Computed values

Formula & System & Theory & Remark & Result \\
\hline
amorphous In-Ga-Zn oxide (In:Ga:Zn = 1:3:6) & O atom (bonded to 1 Ga and 3 Zn; 3.22 Å from the defect) at an O vacancy with one H 2.3 Å away (charge -1; as H on metal; the missing O was bonded to 1 Ga and 3 Zn; the metals nearest to the vacant site are Ga at 1.5 Å, Zn at 1.7 Å, Zn at 1.7 Å, Zn at 2.6 Å and In at 3.4 Å) & r²SCAN & not checked against measurements; a learned potential made the glass; metals trap two of the electrons, and in HSE06 such forms are almost never as stable as charge +1; without the cell's charged background, about 0.2 eV higher per unit of positive charge; with the core hole its sign may differ & initial-state O 1s binding-energy shift (relative to its element's mean in the defect-free film) 0.33 eV; initial-state O 1s binding-energy shift (relative to the same atom without the defect) 0.03 eV \\
a-InGaO (In:Ga = 1:2) & O atom (neighbours Ga at 1.88 Å (which has 5 O), Ga at 2.02 Å (6 O), In at 2.17 Å (6 O), In at 2.33 Å (6 O); 2.68 Å from the defect) at an O vacancy (charge +2; the missing O was bonded to 1 In and 2 Ga; nearest metals Ga at 2.1 Å, In at 2.1 Å, Ga at 2.2 Å, Ga at 2.6 Å and Ga at 3.4 Å), 1 eV line broadening, absolute energy scale set by the measured peak of ZnO & r²SCAN with a full core hole & such values missed their lab check; a learned potential made the glass; includes a lasting rearrangement of the glass & onset of the O K-edge absorption (where the cross-section reaches 0.25 Mb) 532.23 eV; centroid of the O K-edge absorption (over 528 to 548 eV) 538.76 eV; peak energy of the O K-edge absorption (1st of 3 peaks) 534.9 eV; peak energy of the O K-edge absorption (2nd of 3 peaks) 539.8 eV; peak energy of the O K-edge absorption (3rd of 3 peaks) 541.6 eV \\
hydroxylated MgO(111), with 13.1 bridging OH per nm² & O atom (in C5H5MgO3; bonded to C and O; one of 2 alike) of the adsorbed product of the step O-Mg(C5H5)* + O3 → O-Mg(C5H5O3)* (earlier: MgCp2 binds at O-H and loses Cp as CpH), coverage 1.09 per nm² & r²SCAN ΔSCF on r²SCAN+rVV10 geometries & its lab check passed, but had no case like this; the product may have lower forms & initial-state part of the O 1s shift (relative to the substrate's own line) 3.77 eV \\
bare Rh(111) surface & surface Rh atom (bonded to 9 Rh, and to Cl of the adsorbate; 0.1 Å above the adsorbate-free surface's top heavy atom; one of 2 alike) beside intact adsorbed GaCl3, adsorbed at an areal density of 1.01/nm² & RPBE ΔSCF on r²SCAN+rVV10 geometries & its lab check passed, but had no case like this; at best metastable, as a reacted form is lower & core-level Rh 3d5/2 binding energy (from the Fermi level, calibrated to one measured line) 307.01 eV; core-level Rh 3d5/2 binding-energy shift (relative to the substrate's own line) -0.21 eV \\